We ran DFT (r2SCAN) on tetragonal Ta5Se2 (I4/mmm) and found that its Drude plasma energy is 3.6 eV, its Fermi velocity vF (rms) is 0.37 ×10⁶ m/s, its Fermi-level density of states g(EF) summed over spin is 0.69 per eV per atom, its λe-ph is 0.87, its λtr is 0.73 and its phonon energy ħω where cumulative λtr(ω) reaches λtr/2 is 13 meV.
We ran PBEsol with spin–orbit coupling on hexagonal Ti4AuInN2 (P-6m2) and found that its ħω_p,a is 3.0 eV and its plasma energy along the c axis is 2.5 eV.
We ran DFT (r2SCAN) on orthorhombic Sc5As4S (Immm) and found that its ħω_p,a is 3.5 eV, its b-axis plasma energy is 3.6 eV and its plasma energy along the c axis is 3.4 eV.
When Mg2ZrN2 (P-3m1) is calculated with DFT (r2SCAN), the Drude plasma energy is 4.0 eV, the Fermi velocity vF (rms) is 0.60 ×10⁶ m/s, the Fermi-level density of states g(EF) summed over spin is 0.23 per eV per atom, the λe-ph is 0.34, the λtr is 0.29 and the phonon energy ħω where cumulative λtr(ω) reaches λtr/2 is 40 meV.